Simulation summary

Crystal, System, Method, Remark, Result
a Ge vacancy near the interface of SiO2 on Si0.75Ge0.25(110) strained to Si, "4.6 Å into the Si0.75Ge0.25 from interface 2, at a site bonded to 4 Si", HISS, one site in one model; a nearby site is lower; a lower state of another sort isn't counted; includes a wider rearrangement of the stack; the carrier is trapped on other atoms nearby; its rebonding leaves an atom further out short of a bond; the same calculation in HSE06 missed its lab check, effective correlation energy U (charge -1) -3.14 eV
O_i point defect near the interface of a-Al2O3 on a-InGaZn4O7, "0.3 Å deep in the amorphous Al2O3 measured from interface #2, number of Al bonds 3 for charge 0 e and 3 for charge -2 e", r²SCAN, one site in one model; the defect moves or rebonds away from this site; not converged with the cell's size; the same calculation in HSE06 missed its lab check, effective correlation energy U (charge -1) -0.13 eV
near-interface O vacancy in HfO2/GaN(0001), "depth 3.3 Å in a-HfO2 from interface 1 with the Ga face (0001) of GaN, site with 4 Hf neighbours", HSE, one site in one model; not converged with the cell's size; this method missed its lab check, effective correlation energy U (charge 0) 1.05 eV; effective correlation energy U (charge -1) -0.36 eV
O interstitial in amorphous InGaZnO4 (cooling rate 270 K/ps), "site adopting a peroxide structure at charge 0, where one O sits 1.98 and 2.12 Å from two Ga and the other 2.09 and 2.22 Å from two In", HSE06 (relaxed in HSE06), "a learned potential made the glass; not checked against measurements, and a related check on crystals missed; one site in one model; includes a lasting rearrangement of the glass; a lower form of another sort isn't counted", effective correlation energy U -1.14 eV
self-trapped holes (a peroxide at charge +2) in amorphous In-Ga oxide (In:Ga = 1:5), "on atoms within a few Å of an O at the valence-band top, with original O–Ga bond lengths of 1.77 and 1.78 Å", r²SCAN, "a learned potential made the glass; not checked against measurements, and a related check on crystals missed; a single hole may be bound too weakly; one site in one model", effective correlation energy U -0.14 eV
In-site Al near the a-Al2O3/a-In3GaZn2O8 interface, "distance to interface 1 = 2.3 Å, in a-In3GaZn2O8, O coordination number 5", TASK, one site in one model; involves a charge at which the stack's own anions bond to each other; the same calculation in HSE06 missed its lab check, effective correlation energy U (charge +1) 0.08 eV
silicon vacancy (V_Si) in the vicinity of the Si(001)-Si4O5N2 interface, "3.3 Å deep on the Si side of interface 2, 4 Si bonds at the site", HSE, one site in one model; includes a wider rearrangement of the stack; the carrier is trapped on other atoms nearby; its rebonding leaves an atom further out short of a bond; not converged with the cell's size; a broken-symmetry spin state; this method missed its lab check, effective correlation energy U (charge +1) 0.54 eV; effective correlation energy U (charge 0) 0.80 eV; effective correlation energy U (charge -1) -0.02 eV
O_i point defect near the interface of a-ZrO2 on a-Al2O3, "5.3 Å deep in the amorphous ZrO2 measured from interface #1, number of Zr bonds 3 for charge +2 e and 3 for charge -2 e", r²SCAN, one site in one model; its depth differs with its charge; the same calculation in HSE06 missed its lab check, effective correlation energy U (charge 0) 1.63 eV
"V_C near the interface of SiO2 on the polar faces of 4H-SiC, model 3", "SiC side of interface 1 between Si-face 4H-SiC(0001) and SiO2, depth 1.2 Å, site with bonds to 4 Si", HSE, one site in one model; the defect moves or rebonds away from this site; this method missed its lab check, effective correlation energy U (charge +1) -0.31 eV; effective correlation energy U (charge 0) 1.59 eV
O_i near the SiO2/Al0.25Ga0.75N interfaces (polar faces of Al0.25Ga0.75N), "0.5 Å into the amorphous SiO2 from interface 2, the N face, (000-1), of Al0.25Ga0.75N against SiO2, bonded to 1 Ga + 1 Si at charge +2, bonded to 1 Ga + 1 Si at charge -2", TASK, one site in one model; includes a wider rearrangement of the stack; the defect moves or rebonds away from this site; not converged with the cell's size; the same calculation in HSE06 missed its lab check, effective correlation energy U (charge +1) 0.03 eV
Si-site Zn near the a-SiO2/a-InGaZnO4 interface, "distance to interface 1 = 5.3 Å, in a-SiO2, O coordination number 4", HSE, one site in one model; involves a charge at which the stack's own anions bond to each other; this method missed its lab check, effective correlation energy U (charge -1) -0.06 eV
interstitial O atom near the interface of a HfSiO4 layer on Si(001), "HfSiO4 on the lower Si(001) face, interface 2, 0.5 Å into the Si, bonded to 3 Si for q = +2, to 2 Si for q = -2", TASK, one site in one model; not converged with the cell's size; its depth differs with its charge; the same calculation in HSE06 missed its lab check, effective correlation energy U (charge +1) -3.19 eV
an O vacancy near the interface of amorphous SiO2 on monolayer MoS2, "3.5 Å into the amorphous SiO2 from interface 2, at a site bonded to 2 Si", HISS, one site in one model; includes a wider rearrangement of the stack; not converged with the cell's size; the same calculation in HSE06 missed its lab check, effective correlation energy U (charge +1) -0.84 eV
V_Ga near the interface of pseudomorphic Al0.5Ga0.5N on GaN(0001), "GaN (000-1) N-face against Al0.5Ga0.5N, interface 2, 1.6 Å into GaN, site bonded to 4 N", HISS, one site in one model; a broken-symmetry spin state; the same calculation in HSE06 missed its lab check, effective correlation energy U (charge 0) 0.49 eV
interstitial H atom near the interface of a SiO2 layer on Si(110), "1.3 Å deep in the amorphous SiO2 measured from interface #1, number of Si bonds 2 for charge +1 e and 1 for charge -1 e", r²SCAN, one site in one model; its rebonding leaves an atom further out short of a bond; its depth differs with its charge; the same calculation in HSE06 missed its lab check, effective correlation energy U (charge 0) -0.28 eV
interstitial H near the interfaces of Hf0.5Zr0.5O2 over SiO2 on Si(001), "0.7 Å into the amorphous SiO2 from interface 2, the first interface of SiO2 with Hf0.5Zr0.5O2, bonded to 1 O at charge +1, bonded to 1 Hf + 1 Zr at charge -1", r²SCAN, "one site in one model; the H stays a proton, with its electrons on the stack's own atoms; its depth differs with its charge; the same calculation in HSE06 missed its lab check", effective correlation energy U (charge 0) -1.96 eV
interstitial oxygen near the interface of an Al2O3 layer on As-terminated In0.5Ga0.5As(001), "0.2 Å into the In0.5Ga0.5As from interface 1, the upper As-terminated (001) face of In0.5Ga0.5As against Al2O3, bonded to 1 Al + 1 As at charge +2, bonded to 1 Al + 1 As at charge 0", HSE, one site in one model; includes a wider rearrangement of the stack; this method missed its lab check, effective correlation energy U (charge +1) -0.13 eV
O-site N near the a-HfO2/a-InGa3Zn2O8 interface, "d = 1.9 Å from interface 1 into a-HfO2, first shell 3 Hf / 1 Zn", HSE, one site in one model; includes a wider rearrangement of the stack; not converged with the cell's size; this method missed its lab check, effective correlation energy U (charge +4) 1.12 eV; effective correlation energy U (charge +3) 0.28 eV; effective correlation energy U (charge +2) -1.19 eV
In_i point defect near the interface of a-HfO2 on a-In3GaZn2O8, "1.0 Å into the amorphous HfO2 from interface 1, bonded to 4 O at charge +3, bonded to 1 In + 3 O at charge +1", r²SCAN, one site in one model; includes a wider rearrangement of the stack; not converged with the cell's size; the same calculation in HSE06 missed its lab check, effective correlation energy U (charge +2) -0.59 eV
an O vacancy near the interface of amorphous ZrO2 on amorphous SiO2, "4.7 Å into the amorphous ZrO2 from interface 2, at a site bonded to 2 Zr", HISS, one site in one model; includes a wider rearrangement of the stack; not converged with the cell's size; an unsure charge correction; a lower structure may be missing; the same calculation in HSE06 missed its lab check, effective correlation energy U (charge +1) -0.19 eV
V_As near the Al2O3/GaAs(001) interface (Ga-terminated GaAs), "IF 1, upper cation-terminated (001) GaAs face against Al2O3, depth 4.7 Å in GaAs, NN: 4 Ga", HSE, one site in one model; this method missed its lab check, effective correlation energy U (charge +1) 0.98 eV; effective correlation energy U (charge 0) -0.05 eV
As vacancy in the interfacial region of pseudomorphic In0.5Ga0.5As on InP(001), "d_int = 9.6 Å in In0.5Ga0.5As (interface #2), 1NN shell: 2 Ga, 2 In", TASK, one site in one model; not converged with the cell's size; the same calculation in HSE06 missed its lab check, effective correlation energy U (charge 0) 0.00 eV; effective correlation energy U (charge -1) 0.41 eV
O-site N near the a-HfO2/a-InGaZn4O7 interface, "interface 2, depth 0.8 Å into a-InGaZn4O7, CN(Hf) = 1, CN(In) = 1, CN(Zn) = 2", r²SCAN, one site in one model; includes a wider rearrangement of the stack; not converged with the cell's size; the same calculation in HSE06 missed its lab check, effective correlation energy U (charge +4) 0.88 eV; effective correlation energy U (charge +3) -0.31 eV; effective correlation energy U (charge +2) 0.34 eV; effective correlation energy U (charge +1) -0.20 eV
interstitial H atom near the interface of a SiO2 layer on Ge(001), "Δz = 4.2 Å into Ge from interface 2, 2 Ge bonded in the +1 state, 1 Ge in the -1 state", TASK, one site in one model; its depth differs with its charge; the same calculation in HSE06 missed its lab check, effective correlation energy U (charge 0) 0.03 eV
O vacancy near the o-HfO2(100)/a-Al2O3 interface, "distance to interface 2 = 1.9 Å, in a-Al2O3, Al coordination number 3", HISS, one site in one model; not converged with the cell's size; a lower structure may be missing; the same calculation in HSE06 missed its lab check, effective correlation energy U (charge +1) -1.42 eV
near-interface N vacancy in Si3N4/GaN(1-100), "d_int = 0.5 Å in GaN (interface #2), 1NN shell: 3 Ga, 1 Si", r²SCAN, one site in one model; includes a wider rearrangement of the stack; not converged with the cell's size; the same calculation in HSE06 missed its lab check, effective correlation energy U (charge +1) 1.41 eV
Ge on Hf's site near the interface of amorphous HfO2 on amorphous SiO2, "0.1 Å into the amorphous HfO2 from interface 2, at a site bonded to 7 O", HISS, one site in one model; includes a wider rearrangement of the stack; not converged with the cell's size; the same calculation in HSE06 missed its lab check, effective correlation energy U (charge -1) -1.20 eV
interstitial oxygen near the interface between amorphous Al2O3 and bixbyite In2O3(001), "7.5 Å into the bixbyite In2O3 from interface 1, bonded to 1 In + 2 O at charge +2, bonded to 4 In at charge -2", r²SCAN, one site in one model; the defect moves or rebonds away from this site; its depth differs with its charge; the same calculation in HSE06 missed its lab check, effective correlation energy U (charge -1) -0.43 eV
W vacancy near the interface of amorphous HfO2 on monolayer WSe2, "interface 1, 3.2 Å into the single-layer WSe2, bonded to 6 Se", HISS, one site in one model; the carrier is trapped on other atoms nearby; not converged with the cell's size; a broken-symmetry spin state; the same calculation in HSE06 missed its lab check, effective correlation energy U (charge -3) -0.24 eV
Zn on Al's site near the interface of amorphous Al2O3 on amorphous InGa3Zn2O8, "0.7 Å into the amorphous Al2O3 from interface 1, at a site bonded to 6 O", TASK, one site in one model; involves a charge at which the stack's own anions bond to each other; not converged with the cell's size; the same calculation in HSE06 missed its lab check, effective correlation energy U (charge 0) 0.87 eV
O_i near the Al2SiO5/GaN(0001) interface, "1.3 Å into the GaN from interface 2, the N face, (000-1), of GaN against Al2SiO5, bonded to 4 Ga at charge +2, bonded to 3 Ga at charge -2", TASK, one site in one model; includes a wider rearrangement of the stack; the same calculation in HSE06 missed its lab check, effective correlation energy U (charge 0) 1.72 eV; effective correlation energy U (charge -1) -0.43 eV
O_i near the Al2O3/GaN(0001) interface, "3.8 Å into the amorphous Al2O3 from interface 1, the Ga face, (0001), of GaN against Al2O3, bonded to 2 Al + 1 Ga at charge 0, bonded to 2 Al + 1 Ga at charge -2", TASK, one site in one model; includes a wider rearrangement of the stack; the defect moves or rebonds away from this site; the same calculation in HSE06 missed its lab check, effective correlation energy U (charge -1) -0.58 eV